First-principles data

RPBE//r2SCAN+rVV10 run on Si(111) capped by a monolayer of H, one on each topmost Si, etch step (*Si)3SiBr + Br(g) → (*Si)2SiBr2 + *Si• (Br• breaking the Si-Si back bond), 1.15 nm² surface cell (remark: not checked against measurements; without the halogen atom's spin-orbit coupling) finished: binding energy of the reactant on the surface before reaction (negative if bound) = -0.28 eV
detailed balance with unit sticking on r2SCAN+rVV10//rev-vdW-DF2 run on NO adsorbed on Al-terminated θ-CuAl2(001) (remark: the same calculation in rev-vdW-DF2 missed its lab check on binding energies; some starts fell apart, so it may be short-lived) finished: log10 k_des (s⁻¹) at 200 °C = -19.0, log10 k_des (s⁻¹) at 300 °C = -12.7, log10 k_des (s⁻¹) at 400 °C = -8.4
rev-vdW-DF2 run on Ta(N(CH3)2) adsorbed on N-terminated ε-TaN(10-11) finished: net charge of the adsorbed species by Bader analysis = 0.89 e, work function change upon adsorption at one adsorbate per 1.12 nm² = -0.52 eV, maximum harmonic vibrational wavenumber of the adsorbate = 3007 cm^-1
HSE06 ΔSCF on r2SCAN+rVV10 geometries run on bare AlN (10-10) substrate, C atom (in C6H18HfN3; bonded to 3 H and N; C-N 1.46 Å) of the adsorbed product of the step Hf(NMe2)4 → Hf(NMe2)3* + NMe2*, at a coverage of 1.08/nm² (remark: its lab check passed, but had no case like this; the product may have lower forms) finished: C 1s core-level binding energy (CLBE, from the surface's pre-adsorption vacuum level, aligned to one measured peak) = 290.32 eV
CCSD(T)//ωB97X-D3(BJ) run on the gas-phase dissociation TaClBr → TaBr + Cl (remark: not checked against measurements; includes a large, rough spin-orbit shift; a ground state's spin is unsure) finished: bond dissociation energy (BDE) at 0 K = 5.05 eV
rev-vdW-DF2//r2SCAN+rVV10 run on Re(0001) with 8.6×10¹⁴ F/cm² on its terrace, etch step *ReF3 + *F → ReF4(g) (the Re is an adatom, and takes F from the terrace), 1.05 nm² surface cell (remark: not checked against measurements; its electronic state is in doubt) finished: kinetic barrier = 0.44 eV, ETS − E_products(ads) = 0.56 eV
transition-state theory on ωB97M-V//r2SCAN+rVV10 run on a-SiO2 slab with 4.1 surface OH per nm², reaction O-H* + MoO2Cl2 → O-MoO2Cl* + HCl at a full inhibitor layer of (diethylamino)trimethylsilane (bound by SiMe3(NEt2) + H* → SiC3H9* + C4H11N; 2.8 per nm²), 1.45 nm² periodic slab, gas held at 10 Pa (remark: not checked against measurements; one patch of a glass that a learned potential made; the slab has a lower form; with estimated vibrations) finished: kB T² d ln k/dT for the reaction from the adsorbed state at 400 °C = 1.07 eV, decadic logarithm of the rate coefficient in s⁻¹ for reaction out of the adsorbed state at 400 °C = 3.4, decadic logarithm of the reverse reaction rate constant, k in s⁻¹, at 400 °C = 7.3, log10 of the fraction of impinging molecules that react at 400 °C = -10.2
rev-vdW-DF2 run on surface reaction CH3CH(ads) + O(ads) → CH3C(ads) + OH(ads) on Cu(111) finished: transition-state C–H bond length for the bond being broken = 1.42 angstrom, length of the forming H-O bond in the transition state = 1.24 angstrom, modulus of the imaginary harmonic frequency of the transition structure on a rigid slab = 1561 cm^-1, q_Bader(ads) at the TS = -1.14 e, ZPE difference between transition state and initial state = -0.14 eV
ωB97M-V//PBE0-D3(BJ) run on gas-phase reaction BiH2(OH) → BiH + H2O (remark: not checked against measurements; the products need a change of spin) finished: single-step barrier height in enthalpy at 298 K = 158.3 kJ mol⁻¹, ΔG‡ (298 K, 1 bar), one step = 158 kJ mol⁻¹, ΔG‡ (500 K, 1 bar), one step = 158 kJ mol⁻¹, ΔG‡ (700 K, 1 bar), one step = 158 kJ mol⁻¹
PBE0-D3(BJ)//ωB97X-D3(BJ) run on gas-phase atomization of BrCl to Br + Cl (remark: not checked against measurements) finished: bond dissociation energy (BDE) at 0 K = 2.24 eV
DFT-r2SCAN run on amorphous InGaZnO4 of low density (5.53 g/cm³), O atom (bonded to 3 In and 1 Zn; 3.37 Å from the defect) at interstitial H (charge -1; as H on metal; nearest metals Zn at 1.6 Å, Ga at 2.0 Å, Zn at 3.0 Å, Zn at 3.1 Å and In at 3.2 Å) (remark: not checked against measurements; a learned potential made the glass; usually not the lowest form at this charge; without the cell's charged background, about 0.2 eV higher per unit of positive charge; with the core hole its sign may differ) finished: O 1s binding energy shift in the initial-state approximation, relative to the O mean in the pristine film = -0.12 eV, O 1s binding energy shift without final-state effects, relative to the same atom in the absence of the defect = -0.21 eV
scalar-relativistic r2SCAN run on an isolated pair of neutral B and S atoms, lowest electronic state found, relative to the separate atoms (remark: not checked against measurements) finished: interaction energy at a separation of 0.07 Å = 10362.3 eV, interaction energy at a separation of 0.1 Å = 6153.9 eV, interaction energy at a separation of 0.125 Å = 4331.3 eV, interaction energy at a separation of 0.15 Å = 3209.6 eV, interaction energy at a separation of 0.2 Å = 1957.6 eV, interaction energy at a separation of 0.25 Å = 1291.0 eV
LDA on r2SCAN+rVV10 geometries run on V_O at the 180° domain wall parallel to (100) in the polar orthorhombic Pca2₁ phase of HfO2, with the tetragonal pattern reversed and the polar layers in register, charge 0, defect at (0.25, 0.75, 0.25) of the non-polar parent's cell, 3-fold O site, one defect per 51 Å² of wall (remark: not checked against measurements) finished: abs(E_domain 1 − E_domain 2) of the defect = 0.000 eV
LAK run on ZrNi2Al5 (#139), at the r2SCAN equilibrium geometry finished: average Fermi velocity = 5.89 ×10⁵ m/s
DFT-HSE06 run on 4H-silicon carbide, carbon on the silicon site neighboring a vacant silicon site (CSi–VSi), 4H polytype, charge -2, spin 1, on the hexagonal site of Si and the quasi-cubic site of Si, about C1 symmetry, nucleus: C with 3 Si at 1.80 to 1.81 Å, 3.39 Å from the atom with the most spin finished: isotropic HFCC for ¹³C = 36.0 MHz, dipolar ¹³C hyperfine coupling constant T (A∥ = a_iso + 2T) = 14.1 MHz, Voronoi spin population of the atom = 0.315 electrons, site-projected net spin of s character (PAW sphere) = 0.015 electrons, p-projected spin magnetization within the atom's PAW sphere = 0.163 electrons
r2SCAN+rVV10 run on slab model of the tetragonal Hf0.5Zr0.5O2 (112) surface (P42/nmc, free-standing, 8 cation layers), indices for lattice parameters 3.6, 3.6 and 5.2 Å, cation planes alternately Hf and Zr, ε_biaxial = +1.5%, pristine surfaces (remark: not checked against measurements; it may have no barrier to the lower form; only metastable; the k-mesh can miss a band edge) finished: average bulk-based EA of the two surfaces = 2.42 eV